HSE06+D3 predicts that dicesium selenide (Pnma, No. 62) has a magnetic moment of 0.00 μB per atom.
HSE06 predicts that scheelite-type potassium metaperiodate has a magnetic moment of 0.00 μB per atom.
PBEsol predicts that NaZn₄Sb₃ (sodium zinc antimonide) (P6₃/mmc, No. 194) has a magnetic moment of 0.00 μB per atom.
r²SCAN gives K₃Au₃Sb₂ (potassium gold antimonide) (R3̄m, No. 166) a magnetic moment of 0.00 μB per atom.
HSE06 predicts that SrZrB₂O₆ (R3̄, No. 148) has a magnetic moment of 0.00 μB per atom.
r²SCAN predicts that Cd₃Te₂S (P3m1, No. 156) has a magnetic moment of 0.00 μB per atom.
rev-vdW-DF2 predicts that anticotunnite disodium sulfide has a magnetic moment of 0.00 μB per atom.
r²SCAN gives LuPtSi (lutetium platinum silicide) (Pnma, No. 62) a magnetic moment of 0.00 μB per atom.
r²SCAN predicts that LiGeBO4 (I-4) has a magnetic moment of 0.00 μB per atom.
r²SCAN gives spinel MgDy₂S₄ (remark: 4f moments left out) a magnetic moment of 0.00 μB per atom.
r²SCAN predicts that thorium nitride bromide (P4/nmm, No. 129) has a magnetic moment of 0.00 μB per atom.
r²SCAN predicts that In5S5Cl (P21/m) has a magnetic moment of 0.00 μB per atom.
r²SCAN gives Ti₄GaC₂ (titanium gallium carbide) (P6₃/mmc, No. 194) a magnetic moment of 0.00 μB per atom.
r²SCAN gives YRu2 (P63/mmc) a magnetic moment of 0.00 μB per atom.
r²SCAN gives Sc₃GaS (scandium gallium sulfide) (Cmcm, No. 63) (remark: the magnetic order is undecided) a magnetic moment of 0.05 μB per atom.
r²SCAN predicts that the Cs-Hg-Tl compound CsHgTl₄ (Pmma, No. 51) has a magnetic moment of 0.00 μB per atom.